Task: estimate the rVV10 result for TlHgFCl2 (P21/m).
Answer: formation energy -1.18 eV per atom

Task: estimate the SCAN+rVV10 result for Ba3STe2 (I4/mmm).
Answer: formation energy -2.12 eV per atom

Task: estimate the RPA@r²SCAN result for Zr2AuCd (P4mm).
Answer: formation energy -0.33 eV per atom

Q: What does rVV10 give for BiScSeTe2 (R-3m)?
A: The formation energy is -0.77 eV per atom.

Task: estimate the DFT (PBEsol) result for Ba1 Ca3 Pd1 (Pm3̄m, cubic).
Answer: formation energy -0.28 eV per atom

Task: estimate the DFT (r2SCAN) result for B1 Cl2 K1 O3 Zn2 (R32, rhombohedral).
Answer: formation energy -2.04 eV per atom

Q: What does DFT (r2SCAN) give for Ge1 Ru1 Ti1 (P6̄m2, hexagonal)?
A: The formation energy is -0.52 eV per atom.

Q: What does DFT (r2SCAN) give for Hf1 Se3 Te1 Zr1 (P3m1, trigonal) (remark: doubtful: it includes the strain energy of another functional's geometry)?
A: The formation energy is -1.42 eV per atom.

Q: What does MACE-MPA-0 (machine-learned potential) give for Au4 Ga1 La2 Sn1 Zn2 (C222, orthorhombic)?
A: The formation energy is -0.61 eV per atom.

Q: What does r²SCAN-L give for Ga1 Rh1 Ru1 Zr1 (F4̄3m, cubic)?
A: The formation energy is -0.77 eV per atom.

Q: What does hybrid DFT (HSE06) give for Al6 As7 B1 (R3m, rhombohedral)?
A: The formation energy is -0.44 eV per atom.

Task: estimate the vdW-DF result for Al2 Pt1 Rh1 (I4̄m2, tetragonal).
Answer: formation energy -0.85 eV per atom

Q: What does DFT (LDA) give for In1 Mo3 (P4/mmm, tetragonal)?
A: The formation energy is 0.26 eV per atom.

Q: What does hybrid DFT (HSE06) give for KAgZn3SO3 (Cm)?
A: The formation energy is -1.06 eV per atom.

Q: What does SCAN give for In1 N5 Sc2 Y2 (Immm, orthorhombic) (remark: doubtful: it includes the strain energy of another functional's geometry)?
A: The formation energy is -1.63 eV per atom.

Task: estimate the DFT (r2SCAN) result for Ca1 Hf2 Pt3 (P4/mmm, tetragonal).
Answer: formation energy -1.09 eV per atom